LiBa4Ru3O12 (Im-3m) was studied in v2-sregTM (remark: not the ground state), where its density of states within about 0.4 eV of the Fermi level equals 0.496 states/eV per atom, its spin polarisation near the Fermi level equals 51.33 % and its largest spin moment on one atom equals 0.618 μB.

A neutral missing lanthanum atom (VLa) (site 2 of 2) in Pt2La3Si4 (C2/m) (27-atom supercell) was studied in r2SCAN+SOC, where its density of states within about 0.4 eV of the Fermi level equals 0.546 states/eV per atom.